DFT results

optB88-vdW//rev-vdW-DF2 predicts that WHF5 adsorbed on W(110) (remark: the same calculation in rev-vdW-DF2 missed its lab check; some starts fell apart, so it may be short-lived) has a formation energy (against W(s), HF(g) and H2(g)) of -4.63 eV.